DFT results

CdY2Ge2(100) in P4/mbm, terminated by half a layer of Cd over Ge; r²SCAN; outward displacement of the outermost Cd atoms relative to the slab centre -0.10 Å